Within DFT-r2SCAN, ordered Sn$_{0.5}$Ge$_{0.5}$C [Cmmm, No. 65] is found to have a density of 6.125 g/cm³, a mean distance to the nearest neighbour of 2.029 Å, a lattice constant a of 8.098 Å, a lattice constant b of 8.531 Å, a lattice constant c of 3.381 Å and a mean distance from Ge to its 4 nearest neighbours of 1.999 Å. Within DFT-r2SCAN, Cu$_{2}$CdSiTe$_{3}$Se [Cm, No. 8] is found to have a density of 5.706 g/cm³, a mean distance to the nearest neighbour of 2.484 Å, a lattice constant a of 8.537 Å, a lattice constant b of 8.568 Å, a lattice constant c of 7.157 Å and a β of the conventional cell of 125.8 °. As measured, AlCu (body-centered orthorhombic) has a density of 5.13 g/cm³. Within DFT-r2SCAN, AlCu [Cmcm, No. 63] is found to have a density of 5.645 g/cm³, a mean distance to the nearest neighbour of 2.473 Å, a lattice constant a of 2.830 Å, a lattice constant b of 9.431 Å, a lattice constant c of 3.991 Å and a mean distance from the Al site to its 7 nearest neighbours of 2.579 Å. Experimentally, Y2Al (Pnma) has a density of 4.344 g/cm³ (X-ray density). Within DFT-r2SCAN, Y$_{2}$Al [I4/mcm, No. 140] is found to have a density of 4.006 g/cm³, a mean distance to the nearest neighbour of 3.140 Å, a lattice constant a of 7.310 Å, a lattice constant c of 6.354 Å and a mean distance from the Al site to its 10 nearest neighbours of 3.148 Å. Within DFT-r2SCAN, Mg$_{2}$Hf$_{4}$CN [P-3m1, No. 164] is found to have a density of 9.230 g/cm³, a mean distance to the nearest neighbour of 2.486 Å, a lattice constant a of 3.263 Å, a lattice constant c of 15.39 Å and a mean distance from the Hf site to its 3 nearest neighbours of 2.246 Å. Within DFT-r2SCAN, RbKBr$_{2}$F$_{2}$ [Cmcm, No. 63] is found to have a density of 3.515 g/cm³, a mean distance to the nearest neighbour of 2.513 Å, a lattice constant a of 5.585 Å, a lattice constant b of 19.52 Å, a lattice constant c of 5.588 Å and a mean distance from K to its 5 nearest neighbours of 2.761 Å. W$_{2}$Co$_{3}$Cu [R-3m, No. 166] was studied in DFT-PBEsol, where its density equals 14.22 g/cm³, its mean distance to the nearest neighbour equals 2.445 Å, its lattice constant a equals 4.675 Å, its lattice constant c equals 11.25 Å and its mean distance from the W site to its 16 nearest neighbours equals 2.756 Å. Within HSE06+D3, AlGa$_{3}$Se$_{2}$S$_{2}$ [Pm, No. 6] is found to have a density of 4.017 g/cm³, a mean distance to the nearest neighbour of 2.353 Å, a lattice constant a of 6.359 Å, a lattice constant b of 3.677 Å, a lattice constant c of 8.353 Å and a β of the conventional cell of 104.1 °. In the lab, KTaO3 (cubic, Pm-3m) shows a density of 7.015 g/cm³ (single crystal). Within DFT-r2SCAN, KTaO3 [R-3] is found to have a density of 5.853 g/cm³, a mean distance to the nearest neighbour of 2.075 Å, a lattice constant a of 5.440 Å, a lattice constant c of 17.81 Å and a shortest distance from Ta to another atom of 1.933 Å. W$_{2}$IrRu [Cmmm, No. 65] was studied in DFT-r2SCAN, where its density equals 18.44 g/cm³, its mean distance to the nearest neighbour equals 2.755 Å, its lattice constant a equals 5.550 Å, its lattice constant b equals 7.737 Å, its lattice constant c equals 2.772 Å and its mean distance from the Ru site to its 12 nearest neighbours equals 2.761 Å. Within DFT-HSE06, NaF$_{3}$ [R-3m, No. 166] is found to have a density of 2.752 g/cm³, a mean distance to the nearest neighbour of 1.845 Å, a lattice constant a of 4.561 Å, a lattice constant c of 8.035 Å and a mean distance from the Na site to its 14 nearest neighbours of 2.738 Å. NiO$_{2}$F$_{2}$ [P-1, No. 2] was studied in r²SCAN+rVV10, where its density equals 3.972 g/cm³, its mean distance to the nearest neighbour equals 1.602 Å, its lattice constant a equals 4.713 Å, its lattice constant b equals 4.884 Å, its lattice constant c equals 5.289 Å and its mean distance from the Ni site to its 6 nearest neighbours equals 1.871 Å. Li$_{4}$ZrS$_{4}$ [I-42m, No. 121] was studied in DFT-r2SCAN, where its density equals 2.067 g/cm³, its mean distance to the nearest neighbour equals 2.441 Å, its lattice constant a equals 6.024 Å, its lattice constant c equals 10.94 Å and its mean distance from the Li site to its 4 nearest neighbours equals 2.552 Å. Y$_{2}$SbTe [R-3m, No. 166] was studied in DFT-r2SCAN, where its density equals 5.969 g/cm³, its mean distance to the nearest neighbour equals 3.072 Å, its lattice constant a equals 4.376 Å, its lattice constant c equals 21.50 Å and its mean distance from the Sb site to its 6 nearest neighbours equals 3.045 Å. Zn$_{6}$SSe$_{4}$Te [P3m1, No. 156] was studied in DFT-r2SCAN, where its density equals 5.187 g/cm³, its mean distance to the nearest neighbour equals 2.442 Å, its lattice constant a equals 4.023 Å, its lattice constant c equals 19.82 Å and its mean distance from the Zn site to its 4 nearest neighbours equals 2.470 Å. In2Ga4PBi5 [P3m1] was studied in DFT-r2SCAN, where its density equals 6.863 g/cm³, its mean distance to the nearest neighbour equals 2.687 Å, its lattice constant a equals 4.470 Å, its lattice constant c equals 22.15 Å and its mean distance from the Bi site to its 4 nearest neighbours equals 2.779 Å. As measured, YSi (Bf, Cmcm) has a density of 4.5 g/cm³. YSi [P2$_{1}$/m, No. 11] was studied in DFT-r2SCAN, where its density equals 4.470 g/cm³, its mean distance to the nearest neighbour equals 2.728 Å and its mean distance from Si to its 2 nearest neighbours equals 2.498 Å. Within DFT-r2SCAN, MgSc$_{2}$Se$_{4}$ [I-42m, No. 121] is found to have a density of 3.456 g/cm³, a mean distance to the nearest neighbour of 2.573 Å, a lattice constant a of 5.907 Å, a lattice constant c of 11.84 Å and a mean distance from the Sc site to its 4 nearest neighbours of 2.572 Å. Within DFT-r2SCAN, CdGa$_{4}$Bi$_{4}$Se [R3m, No. 160] is found to have a density of 6.897 g/cm³, a mean distance to the nearest neighbour of 2.683 Å, a lattice constant a of 4.468 Å, a lattice constant c of 54.58 Å and a mean distance from the Se site to its first shell of neighbours of 2.461 Å. Within DFT-HSE06, LiBrF$_{6}$ [R-3m, No. 166] (remark: doubtful: two programs disagree under PBEsol) is found to have a density of 2.385 g/cm³, a lattice constant a of 9.387 Å and a mean distance from the Li site to its 12 nearest neighbours of 2.854 Å. Cu$_{2}$Ge$_{2}$STe$_{3}$ [R3m, No. 160] was studied in DFT-r2SCAN, where its density equals 6.654 g/cm³, its mean distance to the nearest neighbour equals 2.732 Å, its lattice constant a equals 3.907 Å, its lattice constant c equals 38.91 Å and its mean distance from the Cu site to its first shell of neighbours equals 2.693 Å. CdPb$_{3}$S$_{4}$ [Pm-3m, No. 221] was studied in DFT-r2SCAN, where its density equals 7.115 g/cm³, its mean distance to the nearest neighbour equals 2.930 Å, its lattice constant a equals 5.860 Å, its mean distance from Pb to its 6 nearest neighbours equals 2.930 Å and its mean distance from Cd to its 6 nearest neighbours equals 2.930 Å. Within DFT-HSE06, ordered Sc$_{2}$Te$_{2.5}$Se$_{0.5}$ [C2, No. 5] is found to have a density of 5.086 g/cm³, a mean distance to the nearest neighbour of 2.814 Å, a lattice constant a of 12.44 Å, a lattice constant b of 7.183 Å, a lattice constant c of 7.684 Å and a β of the conventional cell of 121.5 °. Within DFT-r2SCAN, Na$_{2}$MgZnB$_{2}$N$_{4}$ [C222, No. 21] is found to have a density of 2.454 g/cm³, a mean distance to the nearest neighbour of 1.683 Å, a lattice constant a of 5.688 Å, a lattice constant b of 8.922 Å, a lattice constant c of 5.688 Å and a mean distance from Mg to its 4 nearest neighbours of 2.219 Å.